When the (021) facet of V₈N (C2/m) is calculated with r2SCAN, the vacuum work function is 3.84 eV.

We ran r2SCAN+rVV10 on the (001) surface of SrYPd2 (P21/m) and found that its vacuum work function is 2.20 eV.